Calculated properties

According to DFT-r2SCAN, La2ScPd4Sb3 (space group P-4m2) has an enthalpy of formation of -1.04 eV per atom. According to DFT-HSE06, Cd3ZnS2Te2 (space group P3m1) has an enthalpy of formation of -0.67 eV per atom. At the DFT-r2SCAN level, Cu5AgO2 (space group Cm, #8) shows an enthalpy of formation of -0.23 eV per atom. At the r2SCAN+rVV10 level, La3MnInS7 (space group P63, #173) (remark: not the ground state) shows an enthalpy of formation of -2.01 eV per atom. At the DFT-r2SCAN level, KTlO (space group C2/m) shows an enthalpy of formation of -1.13 eV per atom. At the DFT-r2SCAN level, TiV3Mo4Pd4 (space group I4mm, #107) shows an enthalpy of formation of -0.23 eV per atom. At the DFT-HSE06 level, Hf4IrAu (space group P4/mmm, #123) (remark: doubtful: it includes the strain energy of another functional's geometry) shows an enthalpy of formation of -0.59 eV per atom. At the DFT-PBEsol level, Co4Pt5Ni4 (space group I4/m, #87) shows an enthalpy of formation of -0.04 eV per atom. At the DFT-r2SCAN level, Ta3V2S8 (space group C2/m) shows an enthalpy of formation of -1.18 eV per atom. At the MACE-MPA-0 (machine-learned potential) level, SrCaGeO4 (space group Cmcm, #63) shows an enthalpy of formation of -2.57 eV per atom. According to DFT-r2SCAN, Y3RhNi (space group P21/m, #11) has an enthalpy of formation of -0.54 eV per atom. At the TM level, TiRuRhZn (space group P4mm) (remark: doubtful: it includes the strain energy of another functional's geometry) shows an enthalpy of formation of -0.58 eV per atom. At the vdW-DF-C09 level, TiAlMo12 (space group P2/m, #10) (remark: doubtful: it includes the strain energy of another functional's geometry) shows an enthalpy of formation of -0.08 eV per atom. At the PET-OMat-S (machine-learned potential) level, MgMnIn4Se7S (space group Cm, #8) shows an enthalpy of formation of -0.60 eV per atom. According to DFT-HSE06, Ag2GeSbS4 (space group Pmn21, #31) (remark: doubtful: it includes the strain energy of another functional's geometry) has an enthalpy of formation of -0.17 eV per atom. At the DFT-PBEsol level, TaV2Co5 (space group I4/mmm, #139) shows an enthalpy of formation of -0.20 eV per atom. According to MACE-MPA-0 (machine-learned potential), Zr3TaC2 (space group P-3m1, #164) has an enthalpy of formation of -0.60 eV per atom. At the optPBE-vdW level, Au2AgCuIn (space group R3m, #160) (remark: doubtful: it includes the strain energy of another functional's geometry) shows an enthalpy of formation of 0.09 eV per atom. At the DFT-PBEsol level, Co5Pd (space group P-3m1) shows an enthalpy of formation of 0.09 eV per atom. At the r2SCAN+rVV10 level, Sr3RhC3P2N (space group Pm, #6) shows an enthalpy of formation of -0.45 eV per atom. At the DFT-PBEsol level, Ag8AlGa5 (space group Pm, #6) shows an enthalpy of formation of -0.03 eV per atom. At the DFT-HSE06 level, NaTeAsO5 (space group P-1, #2) shows an enthalpy of formation of -1.38 eV per atom. According to optB88-vdW, MgHg2Se2S (space group P1, #1) (remark: doubtful: it includes the strain energy of another functional's geometry) has an enthalpy of formation of -0.56 eV per atom. According to SevenNet-0 (machine-learned potential), Ni3CuAl6 (space group P3m1) has an enthalpy of formation of -0.53 eV per atom.